Crystal; Space group; Method; Remark; Magnetic moment [μB per atom]
Cl9 Cs3 W2; #160; DFT (PBE); -; 0.00
Cu1 F6 Mn1 Na2; #14; r2SCAN meta-GGA; the magnetic order is undecided; 0.40
Lu1 Tl2; #139; r2SCAN meta-GGA; -; 0.12
Ba3InS4Cl; I4/mcm; DFT (PBE); -; 0.00